Simulation summary

## Zn on Hf's site near the interface of amorphous HfO2 on amorphous InGa3Zn2O8, 1.0 Å into the amorphous HfO2 from interface 1, at a site bonded to 5 O
TASK results
remark: one site in one model; the glass itself may hold the carrier; involves a charge at which the stack's own anions bond to each other; not converged with the cell's size; the same calculation in HSE06 missed its lab check
E_t − E_v (0/-2), a-InGa₃Zn₂O₈: 0.99 eV

## defect complex of an oxygen vacancy and an added nitrogen atom near the a-Al₂O₃/a-InGa₃Zn₂O₈ heterointerface, depth in a-Al₂O₃ = 5.2 Å, relative to interface 1
DFT (r2SCAN) results
remark: one site in one model; includes a wider rearrangement of the stack; the same calculation in HSE06 missed its lab check
E_t − E_v (+3/+1), a-InGa₃Zn₂O₈: 0.71 eV
E_t − E_v (+2/0), a-InGa₃Zn₂O₈: 0.74 eV